Formula & Symmetry & Case & Theory & d$_{max}$ from Na to its first coordination shell [Å] & Strain averaged over the two transverse directions [%] \\
\hline
orthorhombic Na$_3$Sb & Pmm2 & +1.6% [010] uniaxial strain & DFT (r2SCAN) & 3.715 & -0.395 \\